Compound	Symmetry	Case	Theory	Remark	Result
Al4Se4TeS	Pmm2	-	DFT-PBEsol	-	average volume per atom 27.3 A^3/atom
orthorhombic YIrSn	Pnma	(001)-oriented surface, 11.9 Å film	DFT-r2SCAN	-	WF 3.35 eV
Ti2Ta	P6/mmm	(10-11) surface, 6.8 Å film	r²SCAN+SOC	doubtful: the cells may differ in a second way, such as a distortion that only some of them made, so their differences needn't come from the stated change	average DOS within approximately ±0.2 eV of the Fermi level 1.864 states/eV per atom
rhombohedral YZrPSe	R3m	(11-20)-oriented surface, 3.8 Å film	DFT-r2SCAN	-	WF 3.90 eV
hexagonal Ba2Sr3InGa5	P-6m2	Pb_Ga defect (3-fold site), 1 in 20	r²SCAN+SOC	-	substitution energy -0.04 eV
monoclinic La4B2N5	C2/m	-	SevenNet-l3i5 (machine-learned potential)	-	ΔH_f -1.39 eV atom⁻¹
Mg4Pt5Al	P4/mmm	Zn substituting for Al, 1 in 4	HISS	-	average DOS within approximately ±0.4 eV of the Fermi level 0.190 states/eV per atom
tetragonal MgScCo4B4	P4/mmm	B_Co[0] defect, 40-atom cell, from the pure elements	PET-OMat-S (machine-learned potential)	-	energy of formation 1.62 eV
orthorhombic Cs2LiBi	Cmcm	-	DFT-r2SCAN	-	calculated largest spacing between adjacent energy levels near the Fermi level 0.969 eV; calculated gap between the highest occupied and lowest unoccupied levels 0.969 eV
tetragonal V5RuSi2	P-4m2	Al_Si defect, 1 in 8	PET-OMAD-S (machine-learned potential)	-	substitution energy 1.29 eV
orthorhombic SbAs3	Fdd2	-	HLE17	-	average DOS within approximately ±0.4 eV of the Fermi level 0.105 states/eV per atom
rhombohedral MgCd3S2Se2	R3m	(11-20)-oriented surface, 10.5 Å film	r²SCAN+D3(BJ)-ATM	-	calculated direct gap E_g,dir 2.039 eV
monoclinic CsCl2	C2/m	(010)-oriented surface, 4.7 Å film	DFT-HSE06	-	calculated direct gap E_g,dir 3.507 eV
rhombohedral In4Ga2AlP7	R3m	V_In[0] defect (site 4 of 4), 42-atom cell	r²SCAN+D3(BJ)-ATM	doubtful: the moment doesn't fit the electron count, so bands are partly filled on this k-mesh	net μ_spin per cell 1.708 μB; largest atomic spin magnetic moment 0.458 μB
Li2NbVS4	Amm2	-	DFT-r2SCAN	-	a 12.74 angstrom; cell parameter along the b axis 3.312 angstrom; lattice parameter c 5.734 angstrom; mass density 3.926 g/cm^3; average distance from each atom to its closest neighbor 2.463 angstrom; average distance between Nb and its 6 nearest neighbours 2.485 angstrom
monoclinic TaPt2Se3Te3	Cm	(010)-oriented surface, 3.8 Å film	DFT-PBEsol	-	specific surface energy 0.38 J/m²